Simulation summary

Formula	Space group	Case	Method	Remark	Result
reaction AlCpCl* → Al(Cp)* + Cl* on Al/Sc-terminated Al3Sc(111)	-	-	rev-vdW-DF2	this method missed its lab check	energy barrier for the surface reaction from the adsorbed initial state 0.17 eV
gas-phase dissociative electron attachment e⁻ + MoCl3(PMe3)2 → MoCl2(PMe3)2⁻ + Cl	-	-	B2GP-PLYP-D3(BJ)//ωB97X-D3(BJ)	not checked against measurements; a ground state's spin is unsure	Eth (thermochemical, 0 K) 2.76 eV
amorphous In2O3	-	In atom (bonded to 6 O; 3.25 Å from the defect) at interstitial H (charge +1; as a hydroxyl; nearest metals In at 2.6 Å, In at 2.6 Å, In at 2.9 Å, In at 3.0 Å and In at 3.2 Å)	LAK on r2SCAN geometries	such values missed their lab check, which had only other elements; a learned potential made the glass	¹¹⁵In quadrupolar coupling constant C_Q 255 MHz
F-transfer step from adsorbed AlF2 to the Ru(0001) surface, AlF2* → AlF* + F*	-	-	optB88-vdW//rev-vdW-DF2	the same calculation in rev-vdW-DF2 missed its lab check	energy barrier for the surface reaction from the adsorbed initial state 1.01 eV
one Cs atom on free-standing monolayer 1H-WS2 with one W vacancy	-	at the transition state for passing through	r2SCAN+rVV10	-	atom–sheet distance, measured from the sheet's mid-plane 0.00 angstrom; Bader effective charge of Cs, positive for electron loss 0.63 e; Hirshfeld-partitioned spin magnetization on Cs 0.05 μB; total spin magnetic moment 1 μB; minimum Cs–S separation 2.89 angstrom; minimum Cs–W separation 3.28 angstrom
near-interface oxygen vacancy in a-HfO2/a-InGaZn4O7	-	a-HfO2 side, 1.0 Å from interface 1, local coordination 2 Hf + 1 Zn, Fermi level at the valence band maximum of a-InGaZn4O7, O2 molecule reference	HISS	one site in one model; the defect moves or rebonds away from this site; not converged with the cell's size; a lower structure may be missing; not checked against measurements	E_f (q = +2) -3.47 eV
gaseous Ni(CO)2(SMe2)	-	name: dicarbonyl(dimethyl sulfide)nickel	ωB97M-V without VV10//ωB97X-D3(BJ)	not checked against measurements	mean static electronic polarizability volume α′ 16.1 Å^3
amorphous In-Ga-Zn oxide (In:Ga:Zn = 3:1:1)	-	O atom (neighbours Ga at 1.95 Å (which has 5 O), Zn at 2.00 Å (4 O), In at 2.10 Å (5 O), In at 2.35 Å (6 O)), defect-free, quenched sample 2, 1 eV broadening, energy scale calibrated to ZnO's measured peak	r2SCAN with half a core hole	not checked against measurements; a learned potential made the glass	oxygen K-edge photoabsorption cross section at peak 1 of 2 1.39 Mb; X-ray absorption cross-section σ at the 2nd of 2 O K-edge peaks 0.91 Mb
diamond cubic Si	Fd-3m	Pd on Si's site	r2SCAN with HSE06 band edges	unreliable, as a larger cell changes the relaxation energy greatly	avg. phonon energy (h⁺ capture at q = -1) 40 meV
pristine rhodium (111) substrate	-	N atom (bonded to 2 C and Sn, and to Rh of the surface; one of 2 alike) of intact adsorbed Sn(NMe2)4, adsorbed at an areal density of 1.01/nm²	r2SCAN+rVV10	partly dissociated, with a bond stretched by over 18%; at best metastable, as a reacted form is lower	length of the shortest nitrogen–carbon bond 1.45 angstrom; length of the longest nitrogen–carbon bond 1.46 angstrom; internuclear distance of the nitrogen-tin bond 2.43 angstrom; r(N_ads–Rh_surf) 2.08 angstrom; height above the topmost non-hydrogen atom of the adsorbate-free surface 2.2 angstrom
amorphous oxide of In and Ga in the atomic ratio 3:1	-	O atom (bonded to 2 In and 1 Ga; 3.49 Å from the defect) at an O vacancy holding one H (charge +1; as H on metal; the missing O was bonded to 4 In; nearest metals In at 2.1 Å, In at 2.2 Å, In at 2.3 Å, In at 3.0 Å and Ga at 3.3 Å)	r²SCAN	such values missed their lab check; a learned potential made the glass	¹⁷O quadrupole coupling constant (C_Q) -3.91 MHz; electric-field-gradient (EFG) asymmetry η 0.57
gas-phase reaction Y(NEt2)3 + NH3 → Y(NH2)(NEt2)2 + HNEt2	-	-	r2SCAN-D4//PBE0-D3(BJ)	not checked against measurements; the saddle lies below the separated products; the reactants first form a complex; the barrier from the reactants' complex may be much higher	Δ‡H (one step, 298 K, from separated reactants) -58.3 kJ mol⁻¹
surface-chlorinated α-Al2O3(0001) with terminal Cl and bridging OH coverages of 5.1 and 5.1 nm⁻², respectively	-	etch step *AlCl + *O + HF(g) + HF(g) → *AlCl-F + *O-H + HF(g) (HF splitting its H-F bond over AlCl and O, with a second HF as the proton's relay), 1.37 nm² surface cell	rev-vdW-DF2//r2SCAN+rVV10	not checked against measurements; a higher saddle may lie on the way; the saddle covers only a later part of the step	E_act (measured from the beginning of the reaction pathway) 0.14 eV; barrier height relative to the separated reactants -0.73 eV; overall activation energy (maximum energy rise from any state to any later state, desorption included) 0.47 eV
gaseous Pt(CO)2(NH3)	-	name: amminedicarbonylplatinum	ωB97M-V//ωB97X-D3(BJ)	not checked against measurements	vertical ionization potential 8.22 eV; adiabatic ionization potential 7.29 eV; EA (adiabatic, anion made up of loosely associated fragments) 0.61 eV; VDE (anion optimizes to a loose complex of fragments) 1.17 eV
gas-phase dissociation TiMeF2⁺ → TiF2 + CH3⁺	-	-	ωB97M-V//ωB97X-D3(BJ)	not checked against measurements	dissociation energy D_0 4.08 eV
polar orthorhombic (Pca21) HfO2 with Gd on 12.5% of the cation sites and compensating vacancies on 3.12% of the O sites	-	(111) film at +2% biaxial strain, one quasi-random Hf28Gd4O62 cell, single domain, axis 1 the long one and 3 along the polarization as counted from fluorite	r2SCAN+rVV10	not checked against measurements; functionals disagree widely	effective d33 of a film clamped by its substrate, along the film normal 7.95 pm/V